First-principles data

## monoclinic CaMg2WO6 (P21/c, No. 14)
r2SCAN results
volume: 11.5 A^3/atom